{"compound": "CaPd4Sn2Sr", "space_group": "No. 187", "system": "Ba incorporated on the Ca sublattice (Ba_Ca), substitution level 1/4", "method": "BEEF-vdW", "remark": "doubtful: it includes the strain energy of another functional's geometry", "substitution energy E_sub [eV]": 0.53}
{"compound": "4H-Ag", "space_group": "P63/mmc", "system": "Li substituting for Ag (site 2 of 2), 1 in 36", "method": "r2SCAN meta-GGA", "length of lattice vector a [angstrom]": 2.899, "c [angstrom]": 9.485, "mean dopant-site bond length (CN = 12) [angstrom]": 2.882, "ΔV_atom/V_atom [%]": -0.358}
{"compound": "A15 GeV3", "system": "Sn incorporated on the vanadium sublattice (Sn_V), substitution level 1/24", "method": "HSE06 hybrid DFT", "substitution energy E_sub [eV]": 0.98}
{"compound": "In3Pd2Sc3(10-10) slab", "space_group": "No. 189", "system": "19.2 Å thick layer", "method": "r2SCAN meta-GGA", "mean nearest-neighbour distance [angstrom]": 2.802, "separation of the film's two opposite outermost atomic planes [angstrom]": 17.81, "minimum atomic pair distance r_min [angstrom]": 2.711}
{"compound": "TiCu2", "space_group": "Fd-3m", "system": "Ta substituting for Ti, 1 in 8", "method": "r2SCAN meta-GGA", "substitution energy E_sub [eV]": 0.57}
{"compound": "La2Se3", "space_group": "No. 11", "system": "Te incorporated on the Se sublattice (Te_Se) (4-fold site), substitution level 1/24", "method": "MACE-MPA-0 (machine-learned potential)", "substitution energy E_sub [eV]": 0.87}
{"compound": "CoSn₂", "space_group": "I4/mcm, no. 140", "system": "Na at the Co position, on 1 of 8 sublattice sites", "method": "DFT (PBEsol)", "substitution energy E_sub [eV]": 1.41}
{"compound": "Ag3CuTe4Ti", "space_group": "No. 23", "method": "SCAN", "remark": "doubtful: it includes the strain energy of another functional's geometry", "alloy formation enthalpy from the I-42m parent compounds Cu4TiTe4 and Ag4TiTe4 [meV atom⁻¹]": -11.78}
{"compound": "Co5Cu2Ru", "space_group": "No. 187", "method": "DFT (PBEsol)", "c13 [GPa]": 127.8, "c33 [GPa]": 394.3, "c44 [GPa]": 75.46, "maximum atom-resolved spin moment [μB]": 1.631, "Poisson's ratio νH in the Hill approximation": 0.333}
{"compound": "YAgAl4Ge2", "space_group": "R-3m", "system": "(10-10) surface, 3.6 Å film", "method": "r2SCAN meta-GGA", "density of states within about 0.2 eV of the Fermi energy [states/eV per atom]": 0.528}
{"compound": "Al3Ga2InSb6", "space_group": "No. 6", "system": "Tl incorporated on the Ga sublattice (Tl_Ga) (site 1 of 2), substitution level 1/8", "method": "HSE06 hybrid DFT", "remark": "doubtful: it includes the strain energy of another functional's geometry", "substitution energy E_sub [eV]": 0.76}
{"compound": "MoNb2W", "space_group": "No. 216", "method": "MGGAC", "density of states within about 0.2 eV of the Fermi energy [states/eV per atom]": 0.646, "Fermi-surface average of vF [10⁵ m/s]": 7.349}
{"compound": "IrNi5", "space_group": "No. 189", "system": "neutral Ni vacancy (V_Ni) (next to 3 Ir and 9 Ni), supercell of 36 atoms, under iridium-rich conditions", "method": "DFT (PBEsol)", "formation energy E_f [eV]": 1.74}
{"compound": "Mo4W5(101) slab", "space_group": "No. 139", "system": "11.9 Å thick layer", "method": "PET-OMat-S (machine-learned potential)", "γ_surf [J m⁻²]": 3.35}
{"compound": "CaFe3LaO9Sr", "space_group": "No. 156", "method": "BEEF-vdW", "volume [Å^3/atom]": 11.4}
{"compound": "Ge3Sb2SeTe5", "space_group": "No. 1", "system": "Sn incorporated on the Ge sublattice (Sn_Ge) (site 2 of 3), substitution level 1/9", "method": "r2SCAN+rVV10", "substitution energy E_sub [eV]": -0.43}